Computed values

At the HSEsol+SOC level, La6As3PSe2 [C2] shows a calculated energy gap of 0.0 eV.

At the HISS level, RbNa2SbO4 [I-42m] shows a calculated energy gap of 5.4 eV.